DFT results

* L12 Pd₃Au (110) [Pm3̄m, No. 221]: r²SCAN workfunction 4.95 eV
* orthorhombic Ni₅Zn (131) [Cmmm, No. 65]: r²SCAN workfunction 4.83 eV
* cubic SrNbO₃ (100): r2SCAN+rVV10 workfunction 2.60 eV
* tetragonal UMn₄Al₈ (110) [I4/mmm, No. 139]: r²SCAN workfunction 4.53 eV